When Sc2CrN2O2 (P-6m2) is calculated with HSE06, the highest spin magnetic moment among all atomic sites is 2.138 μ_B.

When AgFeCo4O8 (R3m) is calculated with PBE+U, the highest spin magnetic moment among all atomic sites is 4.200 μ_B.

When CdMnTe2 (P3m1) (on the lattice of CdZnTe2) is calculated with PW91, the highest spin magnetic moment among all atomic sites is 4.228 μ_B.

We ran PBE on SrMnZnSb2 (Pnma) and found that its highest spin magnetic moment among all atomic sites is 3.690 μ_B.